PdNiO2 (R-3m), +0.5% biaxial strain in the (0001) plane; r2SCAN; length of lattice vector a: 2.873 angstrom; c-axis lattice parameter: 17.86 angstrom; calculated density: 7.692 g/cc; average nearest-neighbor distance: 1.944 angstrom; minimum distance from Ni to its nearest neighbors: 1.925 angstrom; first-shell Ni bond distance (max.): 1.925 angstrom
ordered Hf$_2$In$_{0.5}$Al$_{0.5}$ (P-6m2), on the lattice of Sc4InAl; LAK; near-Fermi-level density of states (DOS, window half-width ≈ 0.2 eV): 0.876 states/eV per atom
In$_5$Al$_2$P$_4$As$_3$ (R3m), +1.6% biaxial strain in the (0001) plane; HSE06; calculated energy gap: 1.22 eV
Mo2ZrCN2 (I4/mmm); LDA; near-Fermi-level density of states (DOS, window half-width ≈ 0.4 eV): 0.527 states/eV per atom